Computed values

At the r2SCAN+rVV10 level, Sc4BiSbTe2 in P2/m, monoclinic shows a C44 of 55.5 GPa, a C55 of 55.3 GPa, a C66 of 41.3 GPa, a C15 of -20.5 GPa, a C25 of 19.9 GPa and a C35 of -0.1 GPa.